- tetragonal (P42/nmc) Hf0.5Zr0.5O2:Nd with Nd at a cation-site fraction of 12.5% and compensating V_O at an O-site fraction of 3.12%, stress-free, one quasi-random Hf14Zr14Nd4O62 cell: r2SCAN+rVV10 (remark: the tetragonal cell is distorted, and is tetragonal only on average) mean Born effective charge of Nd 4.16 e, mean Born effective charge of Hf 5.23 e, mean Born effective charge of Zr 5.38 e, mean Born effective charge of O -2.66 e